Calculated properties

According to r2SCAN meta-GGA, In2Ga2NSb3 (P3m1, #156) (shear strain of +2.4% between the [11-20] and [0001] directions) has a lowest optical phonon at the zone centre (negative if imaginary) of 28.54 cm⁻¹.
According to PET-MAD-S 1.6 (machine-learned potential), VRu2Zn (P4/mmm, #123) (-1% uniaxial strain parallel to [110]) has a lowest optical phonon at the zone centre (negative if imaginary) of 121.5 cm⁻¹.
At the SevenNet-l3i5 (machine-learned potential) level, CaPt3B2 (P6/mmm, #191) shows a lowest optical phonon at the zone centre (negative if imaginary) of -174.3 cm⁻¹.
At the GGA-PBEsol level, TiSi2C3 (P3m1) (on the lattice of TaSi2C3) shows a lowest optical phonon at the zone centre (negative if imaginary) of 130.7 cm⁻¹.
At the r2SCAN meta-GGA level, RePt8 (I4/mmm, #139) shows a lowest optical phonon at the zone centre (negative if imaginary) of 77.89 cm⁻¹.
According to HSE06 hybrid DFT, Si7C (Amm2) (on the lattice of Ge7C) has a lowest optical phonon at the zone centre (negative if imaginary) of 129.3 cm⁻¹.
At the rVV10 level, Mo3SSe5 (P3m1, #156) shows a lowest optical phonon at the zone centre (negative if imaginary) of 18.36 cm⁻¹.
According to GGA-PBEsol, TaMo5 (Cmmm) (+2% biaxial strain in the (001) plane, other dimensions held) has a lowest optical phonon at the zone centre (negative if imaginary) of 152.5 cm⁻¹.